First-principles data

When Li7O2Cl3 (space group I4/mmm) is calculated with r2SCAN meta-GGA, the E_form is -2.01 eV atom⁻¹. When cubic MgNi3O4 (space group Pm-3m) is calculated with r2SCAN+U, the magnetization M is 0.00 μB per atom. We ran r2SCAN meta-GGA on the (100) surface of Pt2Al (space group Pmma) and found that its specific surface energy is 1.94 J/m2. We ran r2SCAN meta-GGA on a Ni_i center in tetragonal BaNb7O9 (space group P4/mmm) and found that its interstitial nickel binding energy is -3.88 eV, its volume change on inserting one Ni atom is 7.7 Å^3 and its M_tot(host cell + one Ni atom) − M_tot(host cell) is 1.06 μ_B.